Computed values

NaAsTeSe (space group Cc) | DFT-r2SCAN | formation energy per atom: -0.57 eV atom⁻¹
orthorhombic Ag2SrGeS4 (space group Pmn2_1) | DFT-r2SCAN | formation energy per atom: -0.84 eV atom⁻¹
rhombohedral GdTaC2 (space group R-3m) | DFT-r2SCAN | formation energy per atom: -0.54 eV atom⁻¹
Cs2NaAlF6 (space group Fm-3m) | r²SCAN+rVV10 | formation energy per atom: -3.49 eV atom⁻¹
TiNiH (space group Pmma) | DFT-r2SCAN | formation energy per atom: -0.38 eV atom⁻¹
rhombohedral Zr2Co3Ni (space group R-3m) | DFT-r2SCAN | formation energy per atom: -0.26 eV atom⁻¹
rhombohedral SnCN2 (space group R-3m) | DFT-r2SCAN | formation energy per atom: 0.25 eV atom⁻¹
orthorhombic NiB4 (space group Pnnm) | DFT-r2SCAN | formation energy per atom: 0.07 eV atom⁻¹